{"formula": "monoclinic Ba2Zn3HgAl2Ge2", "sg": "C2, monoclinic", "xc": "PBEsol", "electronic density of states near the Fermi level (within about 0.4 eV) [states/eV per atom]": 0.330, "mixing energy relative to BaZn2AlGe and BaHg2AlGe in the Imm2 structure [meV per atom]": -13.55}
{"formula": "PuCu2Si2", "sg": "I4/mmm", "case": "(100) surface, 5.9 Å film", "xc": "LDA", "remark": "not the ground state", "electronic density of states near the Fermi level (within about 0.2 eV) [states/eV per atom]": 2.120, "near-E_F spin polarization [%]": 78.64, "maximum atom-resolved spin moment [μB]": 5.099}